Calculated properties

r2SCAN+rVV10//rev-vdW-DF2 predicts that H-covered Mo(110) surface (atomic H adlayer) (1.12 nm² cell) has an adsorbate formation energy averaged over the layer, 15.2 nm⁻², with the chemical potential set by H₂(g) of -0.77 eV and an adsorbate formation energy averaged over the layer, 16.9 nm⁻², with the chemical potential set by H₂(g) of -0.70 eV. DD-r2SCAN predicts that a nearest-neighbor Hᵢ–Hᵢ pair in tetragonal hafnium orthosilicate (HfSiO₄) (I4₁/amd) (in its lowest form at each charge) (remark: not checked against measurements) has a relaxation volume in charge state 0 of 3.3 Å^3, a formation energy sensitivity to equibiaxial tensile strain in the (001) plane for the defect with charge 0, ∂E_form/∂ε of -115 meV/% and a strain derivative of the defect formation energy under uniaxial tension along [100], charge state 0 of -54 meV/%. r2SCAN+rVV10 gives Zr on Mo's site in free-standing monolayer 2H-MoTe2 (remark: not checked against measurements) a neutral defect formation energy referenced to hcp Zr and bcc Mo of -1.09 eV. optB88-vdW//rev-vdW-DF2 gives SiHCl₃ adsorbed on the Si-terminated Mo₃Si(110) surface (remark: the same calculation in rev-vdW-DF2 missed its lab check on binding energies) a harmonic-oscillator adsorption free energy at 10 Pa, 200 °C of 0.62 eV, a harmonic-oscillator adsorption free energy at 10 Pa, 300 °C of 0.86 eV and a harmonic-oscillator adsorption free energy at 10 Pa, 400 °C of 1.09 eV. RPBE//r2SCAN+rVV10 gives the reaction Mn* + 2 Cl* + 2 PMe3(g) → Mn vacancy + MnCl2(PMe3)2(g) at a top Mn atom (originally bonded to 5 Cl) on MnCl2(10-14) (1.58 nm² cell) (remark: not checked against measurements) an overall reaction energy per atom removed of -0.38 eV. HISS gives Ag_Zn in B4 zinc(II) oxide (net spin 2 μB at charge +1 and 1 μB at charge 0) (remark: such barriers missed their lab check, and real ones can be far lower) a Marcus barrier height for electron trapping at the defect with charge +1 of 2.00 eV, a classical hole capture barrier at charge 0 from the configuration coordinate diagram of 0.01 eV and a Marcus barrier for hole capture in charge state 0 of 0.01 eV. scalar-relativistic r2SCAN gives a two-atom system of uncharged P and Cd in free space (lowest electronic state found, spin-unrestricted) an expectation value of S² at a separation of 0.6 Å of 0.75, an expectation value of S² at a separation of 0.7 Å of 0.75, an expectation value of S² at a separation of 0.8 Å of 0.76, an expectation value of S² at a separation of 0.9 Å of 0.76, an expectation value of S² at a separation of 1 Å of 0.76 and an expectation value of S² at a separation of 1.1 Å of 0.76. HSE06 ΔSCF on r2SCAN geometries predicts that a Ga atom (neighbours O at 1.84, 1.86 and 1.96 Å; H at 1.58 Å; nearest metal In at 2.80 Å; 1.58 Å from the defect) at an O vacancy holding two H (charge 0; as two H on metals; the missing O was bonded to 2 In and 1 Ga; nearest metals Ga at 1.8 Å, In at 2.3 Å, In at 2.4 Å, Ga at 3.2 Å and Ga at 3.4 Å) in underdense amorphous InGaZnO₄ of density 5.24 g/cm³ (remark: not checked against measurements; a learned potential made the glass) has a Ga 2p XPS binding energy shift vs. the mean over Ga atoms in the defect-free film of -0.10 eV. optB88-vdW//rev-vdW-DF2 predicts that the reaction Co(tmeda)* → Co(CH3N(CH2)CH2CH2N(CH3)CH3)* + H* on Al/Co-terminated CoAl(110) (tmeda: tetramethylethylenediamine) (remark: this method puts whole depositions too far uphill) has a reaction energy with each species adsorbed separately of 0.17 eV. B2GP-PLYP-D3(BJ)//ωB97X-D3(BJ) predicts that the dissociation of RuOCl₂ into RuOCl and Cl in the gas phase (remark: not checked against measurements; a ground state's spin is unsure) has a bond dissociation energy D_0 of 3.75 eV. LAK on r2SCAN geometries gives an H atom (of a hydroxyl; nearest O at 0.987 and 1.69 Å; its O has Ga at 1.87 Å (which has 4 O), Zn at 1.98 Å (4 O)) at interstitial H (charge +1; as a hydroxyl; nearest metals Zn at 2.4 Å, Ga at 2.4 Å, In at 2.4 Å, Ga at 2.8 Å and In at 2.8 Å) in amorphous In-Ga-Zn oxide (In:Ga:Zn = 1:2:1) (remark: such values missed their lab check, which had only other elements; a learned potential made the glass) a ²H QCC (C_Q) of 0.217 MHz and an electric field gradient asymmetry parameter of 0.12. PBE0-D3(BJ)//ωB97X-D3(BJ) gives the reaction SiH₂(NH₂)(g) + e⁻ → SiH₂⁺(g) + NH₂(g) + 2e⁻ (remark: not checked against measurements) a thermodynamic threshold energy at 0 K of 12.50 eV. r2SCAN+rVV10//rev-vdW-DF2 gives SiClCH₃* dissociation into CH₃* and SiCl* on Co(0001) (remark: the same calculation in rev-vdW-DF2 missed its lab check) an E_TS − E_IS, with the adsorbed reactant as initial state of 1.01 eV. HSE06 predicts that B2 ZnAu (remark: not checked against measurements; the lattice has imaginary phonons at 295 K in one or more functionals) has a Fermi surface area (both spin channels included) of 36.8 Å⁻², an average Fermi velocity of 17.4 ×10⁵ m/s and a DOS at E_F of 0.205 states/(eV atom). r2SCAN gives ordered Ti-for-Si substitution (1 per 16 Si sites) in silicon (Si) (Fd3̄m) (neutral Si15Ti cell of symmetry F-43m, in tension along [111], other stresses relaxed) a min. Si-Si distance at max. stress (neighbors defined at zero strain) of 2.33 angstrom, a max. Si-Si interatomic distance at max. stress (zero-strain neighbor list) of 2.88 angstrom, a shortest Si–Ti bond length at peak stress among bonds present in the unstrained crystal of 2.54 angstrom and a max. Si-Ti interatomic distance at max. stress (zero-strain neighbor list) of 2.71 angstrom. HSE06+rVV10 on r2SCAN+rVV10 geometries gives one Pd atom on a perfect, vacancy-free 1H-WSe₂ ML sheet (freestanding) (where it lands, in a periodic sheet of 81 atoms) a HOMO energy relative to the vacuum level on the atom's side of -5.47 eV and a bottom empty electronic level, measured from the vacuum level on the side where the atom sits of -3.42 eV.